First-principles data

Task: estimate the r²SCAN+rVV10 result for pyridine adsorbed on bare diamond(100), with symmetric dimers (2×1) (non-dissociative adsorption, θ = 0.99 nm⁻²).
Answer: shortest C–C adsorbate–surface bond 1.55 Å, largest change in C-C bond length on adsorption 0.183 Å and largest C-N bond length change upon adsorption 0.120 Å